{"formula": "Al4Ru3Ni", "sg": "No. 123", "case": "spin-orbit: if heavy", "xc": "phonons alone in r²SCAN, at 300 K", "phonon-limited electrical resistivity at 300 K (r2SCAN, including any spin-orbit correction) [μΩ·cm]": 12.63, "electronic mean free path ℓ at T = 300 K from r²SCAN, with any spin–orbit coupling correction included [nm]": 7.8}
{"formula": "Y2O2S", "sg": "No. 71", "case": "wavelength: 266, thickness: 1000, diameter: 30, bias: 2, gap: HSE06, bands: semilocal", "xc": "HSE06, with r²SCAN's spin-orbit correction", "calculated photodiode band gap [eV]": 4.15}
{"formula": "Al3PdO6H2", "sg": "No. 164", "xc": "DFT-r2SCAN", "hyperbolic bandwidth [eV]": 0.77, "CIELAB chroma": 3, "L*": 39, "a* value": 2, "b* value": -2, "minimum ħω_p over polarizations [eV]": 0.02}
{"formula": "In4TlS5Br", "sg": "No. 31", "xc": "r²SCAN+rVV10", "density [g/cc]": 5.60, "energy above the convex hull of competing phases [meV per atom]": -15, "atomization energy per atom [eV atom⁻¹]": 3.51}
{"formula": "TiAl7", "sg": "P4/mmm", "case": "spin-orbit: if heavy", "xc": "linear response in r²SCAN", "electron-phonon coupling constant": 0.60}
{"formula": "NiMgO2", "sg": "No. 166", "case": "temperature: 300", "xc": "r²SCAN+U", "remark": "without scattering by spins", "phonon thermal conductivity κ_ph in the direction where it is highest, from the Boltzmann equation with r2SCAN+U at 300 K [W/m-K]": 27.40, "average lattice thermal conductivity of the isotopically pure crystal at 300 K (BTE, r2SCAN+U) [W/m-K]": 27.42, "κ_L along a at 300 K (BTE, r2SCAN+U) [W/m-K]": 27.40, "lattice thermal conductivity along the b axis at 300 K (BTE, r2SCAN+U) [W/m-K]": 27.40, "r²SCAN+U Boltzmann transport lattice thermal conductivity κ_lat along [001] at 300 K [W/m-K]": 22.72}
{"formula": "InMgLa6", "sg": "No. 225", "xc": "DFT-r2SCAN", "formation energy [eV atom⁻¹]": -0.20}
{"formula": "Te5S", "sg": "No. 5", "case": "temperature: 300, bands: hse06, carriers: holes, doping: 19", "xc": "strained cells' levels (r²SCAN, without spin-orbit coupling)", "hole deformation potential Ξ_h [eV]": 2.8}